Relaxed structures from a DFT study of the aqueous cleavage of the Y-O bond of Y(OH)2(H2O)-OY(OH)2(H2O) (a cluster model of Y2O3) by F⁻; 3 further explicit waters

They can include metastable forms and fragments. Learned potentials proposed many of the starting structures.

The products' complex (1 F, 14 H, 10 O and 2 Y atoms, charge -1, singlet), relaxed in B3LYP-D4 in a continuum of water:
27
pbc="F F F"
O 1.743 -3.025 1.515
Y 1.165 -1.613 -0.046
O -0.91 -1.249 1.113
O 2.734 -2.026 -1.516
O 0 -0.396 -1.751
Y -1.437 2.613 -0.093
O -1.55 4.564 0.882
O -0.21 -3.397 -1.081
O 1.961 0.248 0.866
F -3.078 2.886 -1.437
O 0.454 2.245 1.333
O -2.334 0.856 0.93
O 0.019 2.163 -1.717
H 1.477 -3.945 1.632
H -0.933 -1.523 2.041
H 3.456 -2.655 -1.388
H 0.041 0.634 -1.777
H -2.277 5.181 0.725
H -1.032 -3.603 -0.608
H 2.85 0.558 0.649
H 0.337 2.305 2.292
H 1.078 1.437 1.162
H 0.043 -0.703 -2.668
H -3.257 0.624 0.753
H -1.501 -0.403 1.044
H 0.93 2.479 -1.645
H 0.229 -4.253 -1.211

A reactant or product on its own (8 H, 7 O and 2 Y atoms, singlet), relaxed in B3LYP-D4 in a continuum of water:
17
pbc="F F F"
O -3.852 0.135 0.784
Y -1.829 0.358 0.061
O -1.331 -0.325 -1.972
O -0.485 2.268 0.345
O -0.447 -0.809 1.103
Y 1.568 -0.825 0.558
O 1.9 1.352 0.551
O 2.803 -2.049 1.84
O 1.02 -1.292 -1.678
H -4.209 -0.368 1.527
H -1.918 -0.737 -2.621
H -0.526 2.997 -0.292
H 0.508 1.995 0.433
H 2.542 1.86 1.064
H 2.576 -2.611 2.592
H 0.076 -0.93 -1.893
H 1.605 -1.018 -2.4
